Calculated properties

Task: estimate the DFT (r2SCAN) result for fluorine segregated at the Ru(0001)∥Si-terminated 3C-SiC(111) coincidence interface (solute coverage 1 atom per 0.76 nm², 4:3 coincidence cell, 30° rotation, SiC strained 1.4% and 1.4%) (remark: not checked against measurements; an idealized interface, with no sites tried inside the SiC).
Answer: free-surface segregation energy of a solute from a substitutional site in bulk Ru to the Ru fracture surface (negative if bound) -5.04 eV